With LAK on r2SCAN geometries, we obtain for an O atom (of a hydroxyl; neighbours Ga at 1.89 Å (which has 4 O), Zn at 2.02 Å (4 O); H at 0.973 Å; 0.97 Å from the defect) at interstitial H (charge +1; as a hydroxyl; nearest metals Ga at 2.4 Å, Zn at 2.5 Å, Ga at 2.7 Å, Ga at 3.4 Å and Zn at 3.5 Å) in low-density amorphous structure of InGaZnO4 at 5.24 grams per cubic centimetre (remark: such values missed their lab check; a learned potential made the glass) a ¹⁷O QCC (C_Q) of -6.89 MHz and an asymmetry ηQ of the quadrupole coupling tensor of 0.61.